{"compound": "SnPbSr₂Te₄", "space_group": "#166", "method": "r²SCAN", "bulk elastic modulus [GPa]": 38}